First-principles data

formula & space group & method & bulk modulus B [GPa] \\
\hline
NaBiS2 & Pm & PET-OMat-S (machine-learned potential) & 24 \\